| compound | space group | experimental value | method | remark | heat of formation [eV atom⁻¹] |
|---|---|---|---|---|---|
| SbAsSe4 | No. 2 | - | PET-OMAD-S+D3(BJ) (machine-learned potential) | - | -0.12 |
| CaSbS3 | R-3 | - | PBEsol+D3(BJ) | doubtful: it includes the strain energy of another functional's geometry | -0.91 |
| Nb2Ta5 | R-3m | - | PET-OMat-S (machine-learned potential) | - | 0.00 |
| Hf3Ta2NbN6 | P3m1 | - | SevenNet-l3i5 (machine-learned potential) | - | -1.44 |
| NbNi | No. 51 | NbNi (phase not stated): formation enthalpy -45.2 kJ/mol | SCAN | doubtful: it includes the strain energy of another functional's geometry | -0.16 |
| Ca2NbO4 | No. 139 | - | SCAN+rVV10 | - | -3.10 |
| NiSeTe | No. 198 | - | r2SCAN | - | -0.20 |
| HfNb3Pt8 | Immm | - | HSE06 | - | -0.95 |
| MgCdZn4Se6 | No. 8 | - | HSE06 | - | -0.93 |
| CdS | No. 156 | CdS (α (hexagonal), P63mc): formation enthalpy -162 kJ/mol (298 K) | PET-OMat-S+D3(BJ) (machine-learned potential) | - | -0.68 |
| V2CrRh9 | No. 123 | - | HSE06 | doubtful | -0.38 |
| ordered Ba0.5Sr0.5Mn2O3 | No. 12 | - | PBEsol | - | -1.62 |
| Au3AgIn3Sb2 | No. 21 | - | PBEsol | - | -0.10 |
| HfCuGa2 | No. 63 | - | PBEsol | - | -0.37 |
| KLiVF6 | P312 | - | PBEsol | - | -2.85 |
| ZnGa2SnN4 | No. 6 | - | HSE06 | - | -0.21 |
| NbWCr2 | No. 225 | - | PBEsol | - | 0.01 |
| Al3LuSc2O9 | No. 156 | - | WC | doubtful: it includes the strain energy of another functional's geometry | -3.09 |
| TiTa2NiSi4 | No. 6 | - | HSE06 | - | -0.46 |
| CaPtP6 | C2/m | - | PET-OMat-S (machine-learned potential) | - | -0.44 |
| Au8Zn2Ga | No. 12 | - | r²SCAN+SOC | doubtful: it includes the strain energy of another functional's geometry | -0.13 |
| Au2CdSiTe4 | No. 121 | - | PBEsol | - | -0.07 |
| LaCdIn5 | No. 123 | - | BEEF-vdW | - | -0.22 |
| NaAlSiS4 | No. 82 | - | MS0 | - | -1.12 |